Calculations on Cs2AgAuTe2 [P-6m2, no. 187] (-0.5% [0001] uniaxial strain) with r²SCAN yield a wavenumber of the lowest-lying optical phonon at the Brillouin zone centre (negative if imaginary) of 31.26 cm^-1.
With PET-OMat-S (machine-learned potential), we obtain for In2NP [P3m1, no. 156] a wavenumber of the lowest-lying optical phonon at the Brillouin zone centre (negative if imaginary) of 29.32 cm^-1.
Calculations on ZnPtSb [F-43m] with HSE yield a wavenumber of the lowest-lying optical phonon at the Brillouin zone centre (negative if imaginary) of 130.3 cm^-1.
Calculations on CaMn2As2 [P-3m1, no. 164] ((0001) biaxial strain, ε = +1%) with r²SCAN (remark: not the ground state) yield a wavenumber of the lowest-lying optical phonon at the Brillouin zone centre (negative if imaginary) of 91.55 cm^-1.
With DFT-LDA, we obtain for ordered Si0.5Ge0.5Cl2 [Pmn21, no. 31] ((100) biaxial strain, ε = +3%) a wavenumber of the lowest-lying optical phonon at the Brillouin zone centre (negative if imaginary) of 15.66 cm^-1.
Calculations on HgInI [F-43m, no. 216] with vdW-DF2 yield a wavenumber of the lowest-lying optical phonon at the Brillouin zone centre (negative if imaginary) of 37.40 cm^-1.
With HISS, we obtain for Sc2HfPt3 [Immm, no. 71] a wavenumber of the lowest-lying optical phonon at the Brillouin zone centre (negative if imaginary) of 64.86 cm^-1.
Calculations on BeZn4SeTe4 [Imm2, no. 44] ((001) biaxial strain, ε = +0.75%) with GGA-PBEsol yield a wavenumber of the lowest-lying optical phonon at the Brillouin zone centre (negative if imaginary) of 46.24 cm^-1, a mean high-frequency relative permittivity of 8.512 and a n_∞ (orientational average) of 2.918.
Calculations on Hf2SnS3Se3 [R3, no. 146] with r²SCAN+rVV10 yield a wavenumber of the lowest-lying optical phonon at the Brillouin zone centre (negative if imaginary) of 54.72 cm^-1.
With r²SCAN, we obtain for BaPb2F6 [Immm, no. 71] (external pressure of 2.5 GPa) a wavenumber of the lowest-lying optical phonon at the Brillouin zone centre (negative if imaginary) of 53.87 cm^-1, a mean high-frequency relative permittivity of 2.882 and a n_∞ (orientational average) of 1.698.
With r²SCAN, we obtain for IrPdCuGa [F-43m] a wavenumber of the lowest-lying optical phonon at the Brillouin zone centre (negative if imaginary) of 147.6 cm^-1.
With r²SCAN, we obtain for ordered Mg0.25Hg0.75S0.5Te0.5 [R3m, no. 160] ((0001) biaxial strain, ε = -2%) a wavenumber of the lowest-lying optical phonon at the Brillouin zone centre (negative if imaginary) of 16.78 cm^-1.